DFT results

When VFeIr2 (P4/mmm) is calculated with r2SCAN, the states at the Fermi level is 0.91 per eV per atom.
We ran r2SCAN on monoclinic FeMn2 (Cm) and found that its shear modulus is 69.0 GPa, its Young's modulus is 167 GPa, its Poisson ratio is 0.21, its density is 7.08 g/cm³, its hydrostatic bulk modulus is 95.3 GPa and its universal anisotropy index is 2.2.